DFT results

At the GGA-PBEsol level, palladium ruthenium germanide (PdRuGe) (P6₃/mmc, hexagonal) shows an average volume per atom of 14.1 A^3/atom.